DFT results

Compound	Symmetry	Case	Method	Remark	Magnetic moment per atom [μB/atom]
yttrium manganese silicide YMn2Si	R3m	(11-20) surface, 7.7 Å film	DFT (r2SCAN)	doubtful	0.6
intermetallic Fe2Pt2PdNi2	C2/m	-	DFT (r2SCAN)	-	1.3
intermetallic Mn3Co4Ga(100)	I4/mmm	7.9 Å film	DFT (r2SCAN)	-	2.0
CrGe2F6	P-1	-	LDA+U	-	0.4
Eu2H3Br(11-20)	P-3m1	5.9 Å film	DFT (r2SCAN)	-	2.3
intermetallic CoNi4Cu5(100)	C2/m	6.2 Å film	DFT-PBEsol	-	0.4
γ-lithium iron(III) oxide(001)	-	4.1 Å film	DFT-PBEsol	-	1.0
magnesium hafnium manganese nitride Mg3HfMn2N6	C2/m	-	PBEsol+SOC	not the ground state	0.5
iridium manganese telluride Ir2MnTe6	-	film, in (010) orientation,, about 8 Å thick (on the ordered crystal's own axes)	hybrid DFT (HSE06)	-	0.4
intermetallic Mn2CoZn(110)	P4mm	6.0 Å film	DFT (r2SCAN)	-	2.1
Zn2VO4	C2/m	-	hybrid DFT (HSE06)	-	0.1
manganese iron fluoride MnFe2F8	I-42m	(110) surface, 10.0 Å film	BEEF-vdW	not the ground state; doubtful: the result may owe much to the strain of another method's geometry	1.3
barium molybdenum fluoride BaMoF6	R-3m	(11-20) surface, 3.7 Å film	hybrid DFT (HSE06)	-	0.2
terbium silver telluride TbAgTe2	P-421m	(001) surface, 9.4 Å film	hybrid DFT (HSE06)	not the ground state	1.5
intermetallic CoPd2Al3(110)	P4/mmm	8.2 Å film	N12	-	0.0
Zr5VRu4	P4/mmm	(110) surface, 9.1 Å film	DFT (r2SCAN)	doubtful	0.0
VHf2S4Te2	C2/m	-	HSE06+D3(BJ)	-	0.2
scandium manganese silicide ScMnSi	-	film, in (100) orientation,, about 8 Å thick (on the ordered crystal's own axes), with Cr for the outermost Mn	DFT-PBEsol	-	0.8
intermetallic CrPd3Au(001)	C2/c	6.8 Å film	hybrid DFT (HSE06)	not the ground state	0.8
intermetallic MoMn2Al(110)	P4/mmm	4.2 Å film	DFT (r2SCAN)	doubtful	1.3
FePt (iron platinum)	C2/m	(100) surface, 17.3 Å film	rev-vdW-DF2	-	1.6
rubidium iridium oxide Rb4IrO4	I4/m	(100) surface, 4.1 Å film	r2SCAN+D3(BJ)-ATM	not the ground state	0.3
Fe3SnGe	-	(10-11) film, about 8 Å thick (on the ordered crystal's own axes)	hybrid DFT (HSE06)	-	1.6
intermetallic RuCoNi(100)	C2/m	20.9 Å film	HISS	-	1.6